First-principles data

| compound | space group | functional | result | lab value |
|---|---|---|---|---|
| Pt2Al5O10H3 | R-3m | PBE | D_calc 6.36 g/cm^3; energy above the convex hull of competing phases 20 meV per atom; E_coh 5.45 eV atom⁻¹; density of states at the Fermi energy 0.06 per eV per atom | - |
| rhombohedral Ba4CoRe2O12 | R-3m | r2SCAN+U | D_calc 7.43 g/cm^3 | - |
| orthorhombic RbMnHfF7 | Cmcm | r2SCAN+U | D_calc 4.98 g/cm^3; energy above the convex hull of competing phases -14 meV per atom | - |
| monoclinic Mn3W2Br12 | C2/m | r2SCAN+U+rVV10 | D_calc 4.91 g/cm^3 | - |
| orthorhombic KSc2F7 | Cmmm | r2SCAN | D_calc 3.12 g/cm^3; energy above the convex hull of competing phases -23 meV per atom; E_coh 5.57 eV atom⁻¹ | - |
| cubic V6ReIr | Pm-3 | r2SCAN | D_calc 10.47 g/cm^3; energy above the convex hull of competing phases 33 meV per atom; E_coh 5.74 eV atom⁻¹; density of states at the Fermi energy 0.83 per eV per atom | - |
| tetragonal CeCo4B4 | P42/nmc | r2SCAN | D_calc 7.84 g/cm^3; energy above the convex hull of competing phases 6 meV per atom; E_coh 5.69 eV atom⁻¹; density of states at the Fermi energy 0.24 per eV per atom | - |
| monoclinic Li2Ag4O3 | C2/m | PBEsol | D_calc 6.96 g/cm^3 | - |
| Au | Im-3m | r2SCAN | D_calc 18.48 g/cm^3; energy above the convex hull of competing phases 24 meV per atom; density of states at the Fermi energy 0.27 per eV per atom | Au (Fm-3m): density = 19.32 g/cm³ (cast) |
| NiMnF6 | C2/m | r2SCAN+U | D_calc 3.85 g/cm^3; energy above the convex hull of competing phases 13 meV per atom | - |
| tetragonal LaNi2In2 | I4/mmm | r2SCAN | D_calc 7.69 g/cm^3; energy above the convex hull of competing phases 131 meV per atom; E_coh 3.92 eV atom⁻¹; density of states at the Fermi energy 0.97 per eV per atom | - |
| hexagonal CaPd6B3 | P-6m2 | r2SCAN | D_calc 7.64 g/cm^3; E_coh 4.87 eV atom⁻¹; density of states at the Fermi energy 0.43 per eV per atom | - |
| rhombohedral Ba3InO3N | R3m | r2SCAN+rVV10 | D_calc 6.39 g/cm^3; energy above the convex hull of competing phases 266 meV per atom; E_coh 4.73 eV atom⁻¹ | - |
| monoclinic Sr4NiCo2O9 | C2/m | r2SCAN | D_calc 5.47 g/cm^3; energy above the convex hull of competing phases 68 meV per atom; E_coh 5.06 eV atom⁻¹; density of states at the Fermi energy 0.16 per eV per atom | - |
| cubic TiCu4In | F-43m | r2SCAN | D_calc 8.34 g/cm^3; energy above the convex hull of competing phases 18 meV per atom; E_coh 3.86 eV atom⁻¹; density of states at the Fermi energy 0.56 per eV per atom | - |
| orthorhombic V5B3C | Cmcm | r2SCAN | D_calc 5.73 g/cm^3; energy above the convex hull of competing phases 91 meV per atom; E_coh 6.22 eV atom⁻¹; density of states at the Fermi energy 0.44 per eV per atom | - |
| tetragonal CeRh2Ga2 | P4/nmm | PBE | D_calc 8.66 g/cm^3; energy above the convex hull of competing phases 12 meV per atom; E_coh 4.97 eV atom⁻¹; density of states at the Fermi energy 1.44 per eV per atom | - |
| orthorhombic CaYMn2O6 | Pmc21 | r2SCAN+U | D_calc 5.14 g/cm^3; energy above the convex hull of competing phases -1 meV per atom; density of states at the Fermi energy 0.15 per eV per atom | - |
| orthorhombic LiAgMnS2 | Fdd2 | r2SCAN | D_calc 4.05 g/cm^3; energy above the convex hull of competing phases 41 meV per atom; E_coh 3.62 eV atom⁻¹ | - |
| tetragonal LiCrH2 | P4/nmm | r2SCAN | D_calc 3.08 g/cm^3; E_coh 2.56 eV atom⁻¹; density of states at the Fermi energy 0.17 per eV per atom | - |
| triclinic Li3Cr2O5 | P-1 | r2SCAN+U | D_calc 3.99 g/cm^3; energy above the convex hull of competing phases 17 meV per atom | - |
| orthorhombic TlBeF3 | Pnma | PBE | D_calc 5.19 g/cm^3; energy above the convex hull of competing phases -14 meV per atom; E_coh 4.55 eV atom⁻¹ | - |
| orthorhombic LaTe2 | Pma2 | r2SCAN+rVV10 | D_calc 6.81 g/cm^3; energy above the convex hull of competing phases -28 meV per atom; E_coh 4.72 eV atom⁻¹; density of states at the Fermi energy 0.09 per eV per atom | LaTe2 (Fe2As structure, P4/nmm): density = 6.82 g/cm³ |
| FeSn2 | I4/mcm | PBE | D_calc 8.48 g/cm^3; energy above the convex hull of competing phases 14 meV per atom; E_coh 3.74 eV atom⁻¹; density of states at the Fermi energy 0.28 per eV per atom | - |